According to DFT (PBEsol), CaPt3ZnAl (P2/m) has a cell volume per atom of 17.3 Å³/atom.

At the MACE-MPA-0 (machine-learned potential) level, LuSi (Cmcm) (remark: without LO-TO splitting) shows a highest Γ-point phonon frequency of 293 1/cm.

At the BEEF-vdW level, ordered Ga0.25Al0.125In0.625N (P1) shows a cell volume per atom of 14.3 Å³/atom.

According to MEAM (force field), C15 TiCo2 (Fd-3m) (+3% biaxial strain in the (110) plane) has a strain energy per atom of 21.63 meV per atom and an avg. in-plane stress (+ = tension) of 9.251 GPa.

At the HSE06 hybrid DFT level, Ba4NaCuO6 (C2/m) shows a bulk elastic modulus of 73 GPa.

According to HSE06 hybrid DFT, Li2SnSTe2 (P3m1) has a cell volume per atom of 23.6 Å³/atom.

At the HSE06 hybrid DFT level, MgY3O (Pm-3m) shows a lowest optical phonon frequency at Γ (imaginary shown as negative) of 131.7 1/cm.

According to HSE06+BSE, KZn2BO3Cl2 (R32) (+1.5% (0001) biaxial strain) has a lowest direct exciton binding energy of 1.111 eV, an optical gap (lowest bright exciton) of 4.808 eV and a n_BSE(589 nm) of 1.678.

At the DFT-LDA level, Sc2SnN (R-3m) (remark: doubtful: it includes the strain energy of another functional's geometry) shows a ΔEf of -1.53 eV atom⁻¹.

At the N12 level, Pd4ZnCuAl2 (Cmmm) shows a cell volume per atom of 13.8 Å³/atom.

At the PET-OMAD-S (machine-learned potential) level, Zr3Ti3Sn2Si (P-62m) shows a lowest optical phonon frequency at Γ (imaginary shown as negative) of 112.2 1/cm.

According to DFT-LDA, ordered Ta0.75Nb0.25AsO (P1) (remark: doubtful: it includes the strain energy of another functional's geometry) has a ΔEf of -1.51 eV atom⁻¹.

At the DFT (PBEsol) level, Mg4NiTl (I422) shows a calculated Eg of 0.00 eV.

At the HSE06+D3 level, Zr3S2Se4 (R3) (under uniaxial strain of +1% in the [0001] direction) shows a calculated min. direct gap of 1.915 eV, a strain energy per atom of 0.080 meV per atom and a uniaxial tensile stress (negative in compression) of 0.206 GPa.

At the OFR2 level, ZrIn2 (Fddd) shows a cell volume per atom of 22.6 Å³/atom.

According to TM, LaSi2Sb (P4/mmm) has a cell volume per atom of 21.6 Å³/atom.

At the SevenNet-l3i5 (machine-learned potential) level, ordered RuAl0.75In2.25 (P1) (+1.2% (001) biaxial strain) shows a cell volume per atom of 21.8 Å³/atom.

At the r2SCAN meta-GGA level, NbCu (Cmcm) shows a density of states within about 0.2 eV of the Fermi energy of 0.630 states/eV per atom, a direction-averaged ωp of 5.520 eV and a ρ0λ averaged over transport directions of 9.101 10⁻¹⁶ Ω m².

At the DFT (PBEsol) level, NbZr2TiN4 (Pmm2) shows a ΔEf of -1.72 eV atom⁻¹.

According to HSE06 hybrid DFT, ZrNb2WP4 (Pmm2) has a ΔEf of -1.04 eV atom⁻¹.

According to DFT (PBEsol), YCd2SbO6 (R3) has a lowest optical phonon frequency at Γ (imaginary shown as negative) of 86.57 1/cm, a mean clamped-ion dielectric constant of 4.667 and a directionally averaged long-wavelength refractive index of 2.160.

According to DFT-LDA, Pt2B (Pnnm) has a density of states within about 0.4 eV of the Fermi energy of 0.314 states/eV per atom.

At the DFT (PBEsol) level, La2LiZnSi2 (P-6m2) (at the lattice parameters of La2CuZnSi2) shows a density of states within about 0.2 eV of the Fermi energy of 0.750 states/eV per atom, a direction-averaged ωp of 2.675 eV, an unscreened plasma energy in the basal plane of 2.830 eV, an intraband plasma energy for polarisation parallel to the c axis of 2.333 eV, a ρ0λ averaged over transport directions of 21.62 10⁻¹⁶ Ω m² and an in-plane ρλ product of 19.59 10⁻¹⁶ Ω m².

According to rVV10, LiNCO (Cmcm) has a ΔEf of -0.38 eV atom⁻¹.

At the rev-vdW-DF2 level, ordered GaTe0.5S0.5 (R3m) shows a bulk elastic modulus of 27 GPa.

According to DFT-LDA, ordered AlP0.5As0.5 (R3m) (+0.75% (0001) biaxial strain) has a calculated Eg of 1.34 eV.

At the PET-OMAD-S (machine-learned potential) level, MgZn7S6Se2 (P3m1) shows a ΔEf of -0.85 eV atom⁻¹.

According to DD-RSH-CAM, LiBeN (P21/c) has a calculated min. direct gap of 5.132 eV.

At the HSE06+BSE level, ZrSnO4 (I-4m2) (+1.6% (001) biaxial strain) shows a lowest direct exciton binding energy of 0.439 eV, an optical gap (lowest bright exciton) of 4.646 eV and a n_BSE(589 nm) of 2.093.

At the DFT (PBEsol) level, KAuI2 (C2/m) (at the lattice parameters of TlAuI2) shows a lowest optical phonon frequency at Γ (imaginary shown as negative) of 36.03 1/cm, a mean clamped-ion dielectric constant of 4.085 and a directionally averaged long-wavelength refractive index of 2.021.

At the r2SCAN meta-GGA level, Heusler MnRu2Sb shows a ΔEf of -0.24 eV atom⁻¹.

At the r2SCAN meta-GGA level, BaGeAs2O8 (C2/m) shows a static dielectric constant ε0 of 10.0.